PBE0-D3(BJ) on r2SCAN+rVV10 geometries run on amorphous porous organosilicate (SiCOH) with a 2:3 molar ratio of methyl groups to silicon (Si₂₇C₁₈O₄₅H₅₄ structural model), one HF molecule (remark: not checked against measurements; the glass is a bond-switching model) finished: median over 5 cells of the minimum solution energy (relative to the free gas, negative if bound) = -0.46 eV